When a Rh_Pt[0] center in Rh3Pt (space group P6_3/mmc) (24-atom supercell) is calculated with HSE06, the density of states within about 0.4 eV of the Fermi energy is 1.456 states/eV per atom.
When a Mn_In center in rock-salt InAs (1 out of 16) is calculated with HSE06, the density of states within about 0.4 eV of the Fermi energy is 0.435 states/eV per atom, the spin polarization near the Fermi level is 10.11 % and the largest atomic spin magnetic moment is 4.366 μB.